Computed values

At the r2SCAN level, Hf3NbO8 in P-4m2 ((110) in-plane biaxial strain of +0.8%) shows a volume per atom of 11.0 Å³/atom.